First-principles data

According to DFT (r2SCAN), a neutral In monovacancy in tetragonal In4Ga3AlSe8 in P-42m (simulation box of 32 atoms) has an average outward displacement of the defect's nearest neighbors of -0.149 Å and a maximum host-atom displacement of 1.764 Å. According to DFT (r2SCAN), a neutral Hg vacancy (next to 4 Se) in HgZn3S2Se2 in P3m1 (48-atom cell) has an average outward displacement of the defect's nearest neighbors of -0.355 Å and a maximum host-atom displacement of 0.393 Å. At the r2SCAN+D3(BJ) level, a neutral O monovacancy (site 4 of 8) in monoclinic Mg3Sn5O8 in Pm (simulation box of 32 atoms) shows an average outward displacement of the defect's nearest neighbors of -0.109 Å and a maximum host-atom displacement of 0.458 Å. At the DFT (r2SCAN) level, a neutral Mg monovacancy (next to 4 Al and 8 Mg) in tetragonal Mg6InAl in P4/mmm (simulation box of 32 atoms) shows an average outward displacement of the defect's nearest neighbors of -0.043 Å and a maximum host-atom displacement of 0.119 Å.